Calculated properties

Calculations on diffusion of the Co vacancy along the coincidence interface of B20 CoSi(001) with Ti(0001) (surface cell ratio 6:15, misorientation 0°, Ti strain ε1 = 3.4%, ε2 = -0.5%) with r²SCAN (remark: this method missed its lab check; an idealized interface; metastable, as the host can rebuild around the defect; the host has moments that may be an artifact; not relaxed in its magnetic state; r2SCAN probably overstates its magnetism; the interface was relaxed in a higher electronic state) yield an energy of the defect at the boundary minus that of the same defect in bulk CoSi of -0.32 eV.